DFT results

Task: estimate the rev-vdW-DF2 result for the band of the antisymmetric C-H stretch of CH3 bonded to Si (4 modes per cell) at the reacting site after the step O-H* + SiMe3(OEt) → O-SiMe2(OEt)* + CH4 on amorphous SiO$_{2}$ surface model (OH coverage = 4.1 nm⁻²) (1.5 nm² cell) (remark: one small patch, and a learned potential made the glass; the product may have lower forms).
Answer: d$_{avg}$ of the bonds involved in the stretching mode 1.102 Å